Simulation summary

r2SCAN+D3(BJ) gives C substituting for N (site 3 of 3) in CaB2N3H13 [P21/c] (1 in 12) (remark: doubtful: two programs disagree under rVV10) a maximum local spin moment of 0.211 Bohr magnetons.
PET-OMat-S (machine-learned potential) gives the (110) surface of intermetallic Co2Pt2Ni7 [C2/m] (9.7 Å slab) a surface energy σ of 2.47 J m⁻².
HSE06+D3 gives a freestanding sheet of HfSn2S3Se3 [R3] (2-layer slab) a calculated bandgap of 1.10 eV.
GGA-PBEsol predicts that the (010) surface of scandium silver selenide ScAgSe2 [P2_12_12_1] (9.8 Å slab) has a CBM depth below vacuum of 4.55 eV.